DFT results

| Crystal | System | Functional | Remark | Result |
|---|---|---|---|---|
| gas-phase conversion of Hf(CH<sub>3</sub>O)<sub>4</sub> to Hf(CH<sub>3</sub>O)<sub>3</sub>(SiH<sub>3</sub>) via silylation by SiH<sub>4</sub> with release of CH<sub>3</sub>OH | - | r2SCAN-D4//ωB97X-D3(BJ) | not checked against measurements; the saddle lies below the separated products | activation enthalpy at 298 K relative to the separated reactants on the singlet surface 132.6 kJ/mol |
| formation of CuHClI from CuCl and HI by gas-phase oxidative addition | - | CCSD(T)//ωB97X-D3(BJ) | the same calculation in ωB97M-V missed its lab check on activation energies; its basis overbinds saddles with such heavy atoms, so the barrier is probably too low | Δ‡H at 298 K (triplet PES, referenced to separated reactants) 232.6 kJ/mol |
| gas-phase reaction MoOCl4 + Si(OH)(OSiH3)3 → Mo(OSi(OSiH3)3)(OH)Cl4 | second reactant: a molecular model of a lone silanol; surface modeled: silica | r2SCAN-D4//ωB97X-D3(BJ) (ωB97X-V for some structures) | not checked against measurements | activation enthalpy at 298 K relative to the separated reactants on the singlet surface 65.1 kJ/mol |
| gas-phase reaction Te(NHtBu)2 → Te(NH2)(NHtBu) + Me2C=CH2 | - | CCSD(T)//PBE0-D3(BJ) | not checked against measurements | Δ‡H at 298 K (one step) 266.2 kJ/mol |
| gas-phase reaction Si(nBu)F3 → SiHF3 + C4H8 | C4H8: 1-butene | ωB97M-V//PBE0-D3(BJ) | not checked against measurements | Δ‡H at 298 K (one step) 324.0 kJ/mol; one-step Gibbs energy of the transition state relative to the reactants at 298 K and 1 bar 326 kJ/mol; one-step Gibbs energy of the transition state relative to the reactants at 500 K and 1 bar 326 kJ/mol; one-step Gibbs energy of the transition state relative to the reactants at 700 K and 1 bar 327 kJ/mol |
| homogeneous gas-phase protolytic reaction between SiH<sub>2</sub>I<sub>2</sub> and HCl producing SiH<sub>2</sub>ClI and HI | - | PBE0-D3(BJ)//ωB97X-D3(BJ) | the same calculation in ωB97M-V missed its lab check on activation energies | activation enthalpy at 298 K relative to the separated reactants on the singlet surface 126.2 kJ/mol |
| conversion of CuI(g) and SiH<sub>3</sub>(g) into Cu(g) and SiH<sub>3</sub>I(g) via abstraction | - | r2SCAN-D4//ωB97X-D3(BJ) | the same calculation in ωB97M-V missed its lab check on activation energies; the saddle lies below the separated products | ΔH‡(298 K) relative to separated reactants on the doublet surface -73.1 kJ/mol |
| gas-phase addition Ta((CH3)3CN)(N(CH3)2)3 + SiH4 → TaH(SiH3NC(CH3)3)(N(CH3)2)3 | - | PW6B95-D3(BJ)//ωB97X-D3(BJ) | not checked against measurements | activation enthalpy at 298 K relative to the separated reactants on the singlet surface 35.2 kJ/mol |
| the gas-phase reaction SnMe(NMe2)3 + H2O → Sn(NMe2)3(OH) + CH4 | - | PBE0-D3(BJ) | not checked against measurements; the barrier from the reactants' complex may be much higher | H<sub>TS</sub> − ΣH(separated reactants) at 298 K, one step 122.4 kJ/mol; entropy of the transition state relative to the separated reactants at 298 K and 1 bar, single step -163 J/(mol K) |
| gas-phase reaction InH2Me → InH + CH4 | - | r2SCAN-D4//PBE0-D3(BJ) | not checked against measurements | Δ‡H at 298 K (one step) 211.6 kJ/mol |
| gas-phase reaction TiH(OtBu)3 → Ti(OtBu)2 + tBuOH | - | r2SCAN-D4//PBE0-D3(BJ) | not checked against measurements; the saddle lies below the separated products; the program warned about an electronic state; the products need a change of spin | Δ‡H at 298 K (one step) 248.3 kJ/mol |
| gas-phase reaction Hf(MeCp)2(CH3)2 + B(OH)(OSiH3)2 → Hf(OB(OSiH3)2)(MeCp)2(CH3) + CH4 | second reactant: a molecular model of boron's hydroxyl; surface modeled: silica | ωB97M-V//ωB97X-D3(BJ) | not checked against measurements | activation enthalpy at 298 K relative to the separated reactants on the singlet surface 20.7 kJ/mol |
| gas-phase reaction AlH3 → AlH + H2 | - | optB88-vdW//PBE0-D3(BJ) | the same calculation in ωB97M-V missed its lab check on main-group barriers | one-step enthalpy of activation, 298 K 237.0 kJ/mol |
| the gas-phase reaction SiEt(NMe2)3 → SiH(NMe2)3 + C2H4 | - | ωB97M(2)//PBE0-D3(BJ) | not checked against measurements | Δ‡H at 298 K (one step) 364.2 kJ/mol |
| the gas-phase reaction Nb(N(CH3)2)5 → NbH(N(CH3)2)4 + CH3NCH2 | - | rev-vdW-DF2//PBE0-D3(BJ) | the same calculation in ωB97M-V missed its lab check on main-group barriers; the saddle lies below the separated products | one-step enthalpy of activation, 298 K 142.8 kJ/mol |
| gas-phase reaction Ga(NEt2) → GaH + EtN=CHMe | - | r2SCAN-D4//PBE0-D3(BJ) | not checked against measurements; the saddle lies below the separated products | Δ‡H at 298 K (one step) 120.0 kJ/mol |
| gas-phase reaction TaEtCl4 → TaHCl4 + C2H4 | - | ωB97M-V//PBE0-D3(BJ) | not checked against measurements; the saddle lies below the separated products | Δ‡H at 298 K (one step) 101.7 kJ/mol; one-step Gibbs energy of the transition state relative to the reactants at 298 K and 1 bar 106 kJ/mol; one-step Gibbs energy of the transition state relative to the reactants at 500 K and 1 bar 109 kJ/mol; one-step Gibbs energy of the transition state relative to the reactants at 700 K and 1 bar 111 kJ/mol |
| gas-phase silylation Cu(iPr-amd) + Si2H6 → Cu(SiH3) + SiH3N(C(CH3)(NCH(CH3)2))(CH(CH3)2) | iPr-amd: N,N'-diisopropylacetamidinate | PW6B95-D3(BJ)//ωB97X-D3(BJ) | not checked against measurements | activation enthalpy at 298 K relative to the separated reactants on the singlet surface -46.9 kJ/mol |
| gas-phase reaction Ru(chd)(CO)2 + Si(OH)3(Si(OH)3) → Ru(Si(OH)3)2(chd)(CO)2 | second reactant: a molecular model of an oxygen vacancy, which is an Si-Si bond; surface modeled: silica; chd: 1,3-cyclohexadiene | PBE0-D3(BJ)//ωB97X-D3(BJ) | not checked against measurements | activation enthalpy at 298 K relative to the separated reactants on the singlet surface -18.7 kJ/mol |
| gas-phase reaction MoH2Cp2 + HOSiH2OSiH2OH → MoH(OSiH2OSiH2OH)Cp2 + H2 | path: proton relay through the neighboring OH; second reactant: a molecular model of a pair of neighbouring silanols; surface modeled: silica | PW6B95-D3(BJ)//ωB97X-D3(BJ) | not checked against measurements; the direct proton transfer may be lower | activation enthalpy at 298 K relative to the separated reactants on the singlet surface 141.7 kJ/mol |
| gas-phase reaction Ge2H6 + HF → GeH3F + GeH4 | - | CCSD(T)//PBE0-D3(BJ) | not checked against measurements; the barrier from the reactants' complex may be much higher | H<sub>TS</sub> − ΣH(separated reactants) at 298 K, one step 193.6 kJ/mol |
| addition MoOF<sub>4</sub>(g) + SiH<sub>2</sub>Cl<sub>2</sub>(g) → Mo(SiH<sub>2</sub>ClO)ClF<sub>4</sub>(g) | - | CCSD(T)//ωB97X-D3(BJ) | not checked against measurements; its basis overbinds saddles with such heavy atoms, so the barrier is probably too low | activation enthalpy at 298 K relative to the separated reactants on the singlet surface 123.9 kJ/mol |
| gas-phase reaction MoH2Cp2 + Si(OH)(OSiH3)3 → MoHCp2(OH) + SiH(OSiH3)3 | second reactant: a molecular model of a lone silanol; surface modeled: silica | ωB97M-V//ωB97X-D3(BJ) | not checked against measurements | activation enthalpy at 298 K relative to the separated reactants on the singlet surface 179.4 kJ/mol |
| gas-phase reaction SiCl3OCH(CH2N(CH3)2)(CH3) → CH3N(CH3)CH2CHCH2 + SiCl3OH | - | ωB97M-V//PBE0-D3(BJ) | this method missed its lab check on main-group barriers | one-step enthalpy of activation, 298 K 229.9 kJ/mol |